DFT results

r2SCAN predicts that substitutional P complexed with O at an interstitial site (P_Ge–O_i) in germanium (at the measured lattice, charge +1, atom: Ge with 1 O at 1.84 Å and 3 Ge at 2.42 to 2.43 Å, 1.8 Å from the defect) has a ground-state Bader charge of Ge of 0.50 e and a Δq_Bader(Ge) relative to the pristine bulk of 0.50 e.